{"compound": "BiO3PbS3Sb", "space_group": "#1", "method": "PBEsol", "mean atomic volume [Å^3/atom]": 19.5}